Relaxed structures from a DFT study of an O vacancy in amorphous In-Ga oxide (In:Ga = 1:5)

They can include metastable forms and reference structures, such as a clean host or a free molecule. Learned potentials proposed many of the starting structures, and made any amorphous part.

A periodic cell (Ga60In12O107, charge +2), relaxed in r2SCAN:
179
Lattice="12.9408 0 0 0 12.9408 0 0 0 12.9408" pbc="T T T"
O 9.548 12.339 0.035
Ga 6.144 5.406 0.222
In 12.195 8.243 0.21
O 6.012 8.586 0.19
O 2.9 2.176 0.313
Ga 10.011 1.211 0.388
O 8.226 1.741 0.416
O 5.681 1.803 0.392
Ga 5.063 10.227 0.406
Ga 7.831 8.347 0.461
O 6.356 11.63 0.648
O 8.473 10.028 0.696
Ga 1.948 3.673 0.77
O 7.503 4.265 0.755
O 0.179 3.326 1.045
O 1.127 8.548 0.982
O 0.016 6.134 1.117
O 11.633 0.585 1.288
O 10.488 2.81 1.298
Ga 9.322 4.218 1.346
Ga 5.766 0.221 1.351
O 11.774 10.812 1.375
O 10.583 8.202 1.469
Ga 1.917 6.857 1.586
Ga 6.996 2.613 1.728
O 8.005 7.07 1.747
O 1.409 11.981 1.741
In 2.463 0.816 1.828
O 2.672 4.991 1.811
O 5.499 5.992 1.889
In 2.263 10.091 1.858
O 10.384 5.487 2.139
Ga 12.076 2.225 2.16
In 9.932 10.089 2.191
O 4.465 10.315 2.207
Ga 12.598 12.292 2.306
O 4.269 12.861 2.304
O 6.97 0.86 2.602
Ga 4.327 4.771 2.707
O 3.053 8.016 2.735
Ga 12.167 5.858 2.821
Ga 9.655 7.171 2.825
O 0.586 1.261 2.943
O 5.497 3.304 2.941
O 8.367 3.261 2.938
Ga 6.734 6.821 3.128
O 2.96 2.265 3.324
O 9.667 11.841 3.347
O 1.095 6.621 3.449
Ga 4.446 8.961 3.506
Ga 7.985 12.628 3.597
O 9.174 8.863 3.73
O 6.155 8.431 3.754
O 1.242 9.774 3.76
Ga 4.885 11.848 3.788
O 11.193 2.273 3.917
O 6.711 11.363 3.931
O 12.816 4.432 3.955
O 11.275 7.064 3.958
O 12.334 11.859 4.103
Ga 9.413 2.355 4.22
O 8.432 6.213 4.155
Ga 4.533 2.175 4.403
O 3.394 4.951 4.355
Ga 1.559 5.08 4.431
Ga 1.772 8.127 4.393
Ga 1.633 1.594 4.505
In 7.208 4.194 4.508
O 5.9 5.767 4.519
O 4.077 10.432 4.652
O 8.576 0.877 4.914
In 7.543 9.627 4.877
Ga 0.937 11.197 4.92
O 4.686 0.367 4.96
Ga 10.702 11.477 4.982
O 1.899 12.791 5.139
Ga 12.085 3.216 5.219
O 3.416 8.1 5.339
Ga 11.723 8.138 5.351
O 5.956 2.837 5.5
O 9.003 3.647 5.451
In 4.32 6.273 5.708
O 0.705 2.514 5.797
O 11.579 9.943 5.776
O 8.988 10.94 5.844
O 3.154 2.158 5.863
Ga 8.877 6.767 5.851
O 0.488 7.608 5.886
O 1.604 5.047 6.329
O 7.587 7.957 6.301
Ga 3.282 0.285 6.366
Ga 3.677 9.89 6.376
O 1.72 10.391 6.359
O 10.716 12.822 6.386
Ga 8.762 12.68 6.498
O 10.39 7.68 6.649
O 6.903 12.901 6.597
Ga 6.639 1.782 6.791
O 11.293 3.422 6.841
O 5.94 9.877 6.757
Ga 2.088 3.234 7.059
O 3.994 11.699 7.164
Ga 9.452 3.734 7.294
O 9.065 5.582 7.279
Ga 0.651 6.337 7.261
Ga 5.795 11.647 7.322
O 4.387 6.472 7.714
In 10.587 9.646 7.672
O 8.004 2.662 7.756
Ga 7.075 8.826 7.829
O 3.724 3.557 7.997
O 3.179 9.091 8.009
O 2.709 0.979 8.145
Ga 1.535 9.955 8.101
Ga 10.885 12.862 8.238
O 12.035 6.09 8.337
O 5.747 1.721 8.409
Ga 10.225 6.533 8.393
O 8.552 9.82 8.368
O 8.996 12.825 8.415
Ga 12.061 3.112 8.577
O 0.955 3.411 8.595
O 12.861 9.222 8.587
Ga 4.552 4.941 8.763
O 1.549 6.844 8.785
O 11.849 1.243 9.009
Ga 3.283 7.471 8.975
O 11.114 11.206 8.976
O 6.379 11.494 9.045
Ga 4.07 1.934 9.103
O 10.385 3.727 9.116
O 6.373 4.708 9.092
Ga 6.94 2.91 9.344
O 6.6 7.812 9.315
Ga 8.214 11.422 9.312
O 10.523 8.203 9.44
O 1.486 11.316 9.396
Ga 2.266 12.925 9.688
In 12.755 7.481 9.841
O 9.05 5.986 9.885
Ga 7.204 6.128 9.933
O 3.814 5.891 10.124
O 4.028 0.183 10.319
In 12.669 10.596 10.32
O 3.306 2.905 10.528
Ga 1.451 3.073 10.453
O 3.55 8.424 10.565
Ga 5.5 12.075 10.576
O 1.202 1.17 10.664
O 8.216 2.754 10.668
Ga 9.967 3.19 10.825
O 12.52 3.269 10.849
Ga 9.674 9.152 10.85
Ga 12.28 1.126 10.885
O 5.778 2.433 10.871
O 8.549 10.599 10.925
In 5.548 8.41 11.077
O 0.672 8.798 11.285
O 7.106 12.82 11.296
O 5.474 10.479 11.436
Ga 9.874 6.274 11.513
O 12.281 12.285 11.514
O 10.627 1.639 11.596
O 6.506 6.392 11.635
O 11.73 6.633 11.568
Ga 7.188 1.666 11.843
Ga 3.262 5.508 11.797
O 11.167 9.798 11.785
O 8.945 7.812 11.935
O 1.68 4.468 11.954
Ga 2.389 8.644 12.046
Ga 4.385 2.647 12.108
O 10.109 4.57 12.221
In 12.359 4.678 12.519
Ga 7.929 11.497 12.522
O 4.576 4.468 12.644
Ga 11.158 11.505 12.724
O 2.794 6.954 12.797
O 3.206 10.047 12.893

A periodic cell (Ga60In12O107, charge +2), relaxed in HSE06:
179
Lattice="12.9408 0 0 0 12.9408 0 0 0 12.9408" pbc="T T T"
O 9.555 12.34 0.02
Ga 6.149 5.4 0.223
In 12.198 8.225 0.214
O 6.027 8.598 0.154
O 2.903 2.177 0.346
Ga 10.013 1.213 0.382
O 8.225 1.734 0.42
O 5.678 1.793 0.417
Ga 5.055 10.223 0.376
Ga 7.837 8.348 0.451
O 6.346 11.626 0.621
O 8.482 10.028 0.682
Ga 1.945 3.675 0.778
O 7.507 4.259 0.767
O 1.114 8.545 0.991
O 0.176 3.341 1.065
O 0.007 6.129 1.117
O 11.626 0.59 1.302
O 10.482 2.812 1.294
Ga 5.773 0.203 1.362
Ga 9.314 4.211 1.377
O 11.763 10.827 1.378
O 10.593 8.209 1.468
Ga 1.914 6.86 1.581
Ga 6.994 2.599 1.732
O 8.001 7.084 1.746
O 1.413 11.991 1.749
O 2.68 4.994 1.809
In 2.254 10.097 1.827
In 2.476 0.814 1.853
O 5.514 5.979 1.898
O 10.375 5.492 2.141
Ga 12.072 2.225 2.16
In 9.929 10.087 2.179
O 4.441 10.305 2.163
Ga 12.596 12.294 2.309
O 4.28 12.853 2.326
O 6.984 0.844 2.597
Ga 4.325 4.779 2.717
O 3.055 8.012 2.736
Ga 12.158 5.865 2.819
Ga 9.651 7.181 2.82
O 0.585 1.265 2.949
O 8.356 3.257 2.948
O 5.491 3.31 2.968
Ga 6.744 6.821 3.134
O 2.959 2.252 3.348
O 9.669 11.827 3.335
O 1.094 6.633 3.442
Ga 4.452 8.98 3.464
Ga 7.996 12.614 3.602
O 9.156 8.872 3.707
O 6.141 8.423 3.758
O 1.276 9.795 3.751
Ga 4.889 11.875 3.824
O 11.182 2.309 3.91
O 11.27 7.079 3.947
O 6.703 11.366 3.927
O 12.813 4.463 3.972
O 12.331 11.842 4.104
Ga 9.405 2.359 4.23
O 8.435 6.218 4.151
Ga 4.52 2.184 4.434
O 3.39 4.994 4.362
Ga 1.554 5.111 4.444
Ga 1.78 8.138 4.369
Ga 1.623 1.595 4.516
In 7.183 4.176 4.508
O 5.916 5.771 4.533
O 4.09 10.428 4.635
O 8.592 0.867 4.906
In 7.537 9.624 4.867
Ga 0.945 11.207 4.907
O 4.676 0.381 4.987
Ga 10.688 11.467 4.98
O 1.894 12.799 5.15
Ga 12.084 3.232 5.212
O 3.397 8.109 5.346
Ga 11.711 8.132 5.352
O 5.947 2.837 5.522
O 8.964 3.637 5.461
In 4.342 6.316 5.692
O 0.696 2.525 5.794
Ga 8.874 6.76 5.849
O 11.539 9.928 5.782
O 8.952 10.964 5.801
O 3.137 2.163 5.884
O 0.478 7.609 5.87
O 1.577 5.05 6.335
O 7.596 7.957 6.291
Ga 3.271 0.285 6.382
Ga 3.648 9.896 6.355
O 1.706 10.403 6.359
O 10.711 12.801 6.385
Ga 8.755 12.679 6.493
O 6.9 12.924 6.617
O 10.389 7.669 6.653
Ga 6.633 1.798 6.823
O 11.275 3.405 6.829
O 5.979 9.884 6.751
Ga 2.074 3.253 7.061
O 4.006 11.686 7.138
Ga 9.443 3.734 7.297
O 9.076 5.58 7.276
Ga 0.646 6.359 7.256
Ga 5.804 11.64 7.314
O 4.376 6.461 7.7
In 10.627 9.626 7.698
O 7.996 2.677 7.779
Ga 7.104 8.831 7.817
O 3.695 3.556 8.024
O 3.172 9.092 7.996
Ga 1.534 9.956 8.102
O 2.724 0.948 8.158
Ga 10.887 12.845 8.229
O 12.039 6.113 8.337
O 8.582 9.822 8.346
O 5.738 1.756 8.435
Ga 10.23 6.534 8.387
O 9.006 12.807 8.406
Ga 12.053 3.078 8.55
O 0.94 3.384 8.599
O 12.863 9.223 8.593
Ga 4.547 4.94 8.758
O 1.542 6.867 8.775
O 11.84 1.228 9.008
Ga 3.282 7.467 8.959
O 11.137 11.2 8.974
O 6.394 11.502 9.037
Ga 4.055 1.932 9.111
O 10.4 3.715 9.114
O 6.364 4.719 9.108
O 6.622 7.822 9.311
Ga 8.226 11.407 9.299
Ga 6.934 2.927 9.37
O 10.527 8.202 9.449
O 1.492 11.304 9.404
Ga 2.279 12.907 9.703
In 12.759 7.486 9.842
O 9.055 5.995 9.879
Ga 7.211 6.136 9.937
O 3.78 5.871 10.11
O 4.037 0.17 10.322
In 12.68 10.598 10.328
Ga 1.448 3.052 10.458
O 3.3 2.876 10.551
O 3.575 8.399 10.551
Ga 5.514 12.075 10.569
O 1.2 1.149 10.656
O 8.223 2.752 10.674
Ga 9.975 3.186 10.823
Ga 12.279 1.121 10.882
O 5.788 2.444 10.905
O 12.536 3.246 10.881
Ga 9.689 9.151 10.865
O 8.556 10.591 10.914
In 5.565 8.421 11.055
O 0.682 8.797 11.274
O 7.108 12.819 11.299
O 5.454 10.476 11.412
Ga 9.895 6.272 11.499
O 12.282 12.28 11.513
O 10.63 1.637 11.595
O 6.508 6.389 11.635
O 11.747 6.637 11.567
Ga 7.196 1.662 11.848
Ga 3.257 5.502 11.793
O 11.184 9.796 11.788
O 8.962 7.805 11.936
O 1.684 4.456 11.964
Ga 2.4 8.634 12.014
Ga 4.387 2.647 12.13
O 10.136 4.573 12.196
In 12.363 4.667 12.522
Ga 7.937 11.498 12.515
O 4.577 4.474 12.641
Ga 11.161 11.503 12.722
O 2.772 6.951 12.783
O 3.192 10.038 12.866
